{"formula": "Mn2RaO3", "sg": "#12", "case": "neutral interstitial O, 36-site supercell, all Δμ = 0 relative to the elemental phases", "xc": "r2SCAN+rVV10", "remark": "doubtful: it includes the strain energy of another functional's geometry", "energy of formation [eV]": -1.87}
{"formula": "AlCo2U2 (100) surface", "sg": "#127", "case": "3.5 Å thin film", "xc": "LDA", "electronic density of states near the Fermi level (within about 0.2 eV) [states/eV per atom]": 2.140, "spin polarisation near the Fermi level [%]": 24.49, "highest spin moment of any atom [μB]": 0.535}